When an O atom (bonded to 3 In and 1 Ga; 2.35 Å from the defect) at an O vacancy (charge +2; the missing O was bonded to 1 In and 2 Ga; nearest metals Ga at 1.9 Å, Ga at 2.2 Å, In at 2.7 Å, Ga at 3.2 Å and Zn at 3.5 Å) in low-density a-InGaZnO4 model with ρ = 5.24 g·cm⁻³ is calculated with r2SCAN (remark: not checked against measurements; a learned potential made the glass; without the cell's charged background, about 0.2 eV higher per unit of positive charge; with the core hole its sign may differ), the O 1s binding energy shift in the initial-state approximation, relative to the O mean in the pristine film is 0.49 eV and the defect-induced initial-state shift in the O 1s binding energy of the same atom is 0.49 eV.